Simulation summary

Compound & Space group & Method & Result \\
\hline
lead gallium plutonium oxide PbGaPuO$_{5}$ & C2/c & DFT (r2SCAN) & hole effective mass at 19° from the normal to the bc plane 2.7 m_0; hole eff. mass (b direction) 7.5 m_0; valence-band hole effective mass at an angle of 19° to c 7.9 m_0 \\
K$_{2}$PuBr$_{4}$Cl$_{2}$ & C2/m & r2SCAN+U & mean atoms-in-molecules (AIM) charge on K 0.89 e; mean atoms-in-molecules (AIM) charge on Pu 2.15 e; mean atoms-in-molecules (AIM) charge on Br -0.64 e; mean atoms-in-molecules (AIM) charge on Cl -0.68 e \\